Calculated properties

Crystal  Symmetry  Theory  Calculated bandgap energy [eV]
B2BaO6Si  R-3  HSE06 hybrid DFT  6.67
CuF6K2Mn  I4/mmm  HSE06 hybrid DFT  1.30
LaBe2H7  R-3  HSE06 hybrid DFT  4.00
manganese monofluoride  R-3m  HSE06 hybrid DFT  1.77
half-Heusler GeHfPt  F-43m  HSE06 hybrid DFT  1.50
IrO4V  Pnc2  HSE06 hybrid DFT  0.46
KLi2Ag3S3  P63/mcm  HSE06 hybrid DFT  1.80
UFe2B6  Immm  r2SCAN meta-GGA  0.00
BrFeI5Th  Cc  r²SCAN+U  2.66
CuS6Ta2  C2/m  rev-vdW-DF2  0.00
BaAg4PbS4  P-3m1  HSE06 hybrid DFT  1.30
AsBaPb  P4/nmm  r2SCAN meta-GGA  0.00
TaV2O6  P42/mnm  r²SCAN+rVV10  0.00
K2RhS2  Immm  r2SCAN meta-GGA  0.11
tetragonal lanthanum oxychloride  P4/nmm  HSE06 hybrid DFT  5.71
TlBiF6  Fm-3m  HSE06 hybrid DFT  2.37